Computed values

We ran DD-RSH-CAM on MgRb2SiO4 in No. 121 and found that its calculated lowest direct bandgap is 7.811 eV.
We ran PBEsol on InCd2Pt in No. 123 and found that its B_0 is 109 GPa.